r2SCAN+rVV10 gives Tl2PbI2Br2 (I4/mmm) an E_above_hull of 103 meV atom⁻¹, a cohesive energy (E_coh) of 2.73 eV/atom, a calculated density of 5.89 g/cc and a ΔHf (incl. SOC) of -0.685 eV/atom. DFT-HSE06 gives Ba4HfRu3O12 (R-3m, no. 166) a computed min. direct gap of 1.40 eV.